HSE06 predicts that monoclinic RaCoN3 (C2/m) has a computed VBM–CBM gap of 0.74 eV.